PET-MAD-S 1.6 (machine-learned potential) run on K2Mg2PBi [P4mm] finished: elastic stiffness constant C44 = 14.59 GPa, VRH Poisson's ratio = 0.202, longitudinal acoustic velocity (polycrystalline average) = 3.839 km s⁻¹, aggregate shear-wave velocity VS = 2.346 km s⁻¹, θD from elastic constants = 251.3 K
optB88-vdW run on In2Ti2O7 [C2/m], -1% biaxial strain in the (001) plane finished: calculated Eg = 3.00 eV
rVV10 run on CrFe2I6 [C2/m] finished: density of states within about 0.2 eV of the Fermi energy = 0.453 states/eV per atom, spin polarization near the Fermi level = 5.34 %, maximum spin magnetic moment on a single atom = 3.210 Bohr magnetons
HSE06 run on Ga3AlBP5 [R3m], -2.25% [11-20] uniaxial strain, lateral dimensions fixed (remark: without LO-TO splitting) finished: maximum zone-center phonon frequency (no LO-TO splitting) = 733 cm-1
r²SCAN run on HfNb2C2 [C2/m] finished: density of states within about 0.4 eV of the Fermi energy = 0.313 states/eV per atom
HSE06 run on AlB2-type chromium diboride, +2.25% biaxial strain parallel to (11-20) finished: calculated Eg = 0.00 eV [experimental value: unstrained CrB2 (P6/mmm): band gap = 0 eV (a metal, no gap)]
PET-OMat-S (machine-learned potential) run on Ru2AgGa4 [I4/mmm] finished: bulk elastic modulus = 125 GPa
HSE06 run on PtPd6Ag [Fm-3m], with the lattice vectors of PtPd6Cu finished: calculated Eg = 0.00 eV